compound	symmetry	system	theory	¹⁷O isotropic hyperfine coupling constant [MHz]	oxygen-17 anisotropic hyperfine constant b, defined by A∥ = a + 2b [MHz]	quadrupolar coupling constant χ of oxygen-17 [MHz]	N↑ − N↓ in the atom's Voronoi cell [electrons]
quartz (silicon dioxide)	P3$_2$21	magnesium–nitrogen defect pair (Mg$_{Si}$–N$_{O}$), charge 0, spin 1/2, about C1 symmetry, nucleus: O with 2 Si at 1.60 to 1.62 Å, 2.76 Å from the atom with the most spin	PBEsol on HSE06 geometries	-9.97	-2.86	-5.32	0.018
m-hafnia	-	nitrogen–nitrogen defect pair (N$_{O}$–N$_{O}$), charge +2, spin 1, on the O site with 3 Hf at a mean 2.08 Å and the O site with 3 Hf at a mean 2.08 Å, about C1 symmetry, nucleus: O with 4 Hf at 2.12 to 2.33 Å, 2.85 Å from the atom with the most spin	PBEsol on HSE06 geometries	-1.57	-1.24	-0.46	0.020